Computed values

r²SCAN gives CaAu2Si2 in I4/mmm a formation energy from the elements of -0.51 eV/atom.
r²SCAN predicts that LuO6SbSr2 in C2/m, monoclinic has a formation energy from the elements of -2.95 eV/atom.
PBE predicts that B2LaRh3 in P6/mmm, hexagonal has a formation energy from the elements of -0.66 eV/atom.
r²SCAN predicts that Ge3SSb2Ti3 in P21/m, monoclinic has a formation energy from the elements of -0.59 eV/atom.
r²SCAN gives TbCoSn2 in Cmcm a formation energy from the elements of -0.37 eV/atom.
PBE predicts that Hf2LiMgSi2 in P-4m2, tetragonal has a formation energy from the elements of -0.47 eV/atom.
r²SCAN gives InPd6Po2 in P4mm, tetragonal a formation energy from the elements of -0.31 eV/atom.